{"compound": "SrNi intermetallic", "space_group": "R-3m, rhombohedral", "method": "r²SCAN+rVV10", "Ni–Ni nearest-neighbor distance [angstrom]": 2.34, "d_NN(Sr–Ni) [angstrom]": 3.08}
{"compound": "Y3CuGeS7", "space_group": "P63", "system": "Mg on Cu's site, in the growth that favours it most", "method": "r²SCAN with HSE06 band edges", "formation energy (charge +1, Fermi level at VBM) [eV]": -0.45, "formation energy (charge -1, Fermi level at VBM) [eV]": 4.52}
{"compound": "calcium bismuth vanadium oxide Ca2BiVO6", "space_group": "Cmc21, orthorhombic", "system": "(110) slab, terminated by O over CaO", "method": "r2SCAN meta-GGA", "isotropic surface stress f (tensile positive) [N/m]": 0.8}
{"compound": "Ge1 S5 Sc7(001) surface", "space_group": "Cmcm, orthorhombic", "system": "terminated by a half layer of S over Sc, S and Sc", "method": "r2SCAN meta-GGA", "surface energy per unit area [J m-2]": 1.09}